We ran DFT-PBE on PtBaGe(001) [No. 198] (13.7 Å film) and found that its N(E) within ~0.2 eV of E_F is 0.444 states/eV per atom.
We ran DFT (LDA) on B2 nickel monoaluminide(110) [No. 221] (10.2 Å film) and found that its N(E) within ~0.2 eV of E_F is 0.505 states/eV per atom.
When TaVC2 [No. 166] is calculated with rev-vdW-DF2, the N(E) within ~0.2 eV of E_F is 0.386 states/eV per atom and the Fermi-surface average of v_F is 5.089 10⁵ m/s.
We ran DFT-r2SCAN on the (001) surface of SnBi [Cmce] (6.5 Å film) (remark: doubtful) and found that its N(E) within ~0.2 eV of E_F is 0.305 states/eV per atom.